Computed values

When La10Mg5Ga2Ge3O29 in P1 is calculated with r²SCANh, the mean atomic volume is 12.0 Å^3/atom.
When the (001) surface of Ti5Ga2 in P21/m is calculated with DFT-PBEsol, the surface energy is 2.06 J m-2.
We ran r²SCAN+rVV10 on HgAl2SiAs4 in I-4 and found that its crystallographic density Dx is 5.21 g cm⁻³, its formation energy with respect to competing phases is 53 meV/atom and its cohesive energy of the solid is 3.45 eV per atom.
When BeGa2SnAs4 in I-42m is calculated with DFT-HSE06, the computed smallest direct band-gap energy Eg,dir is 1.57 eV.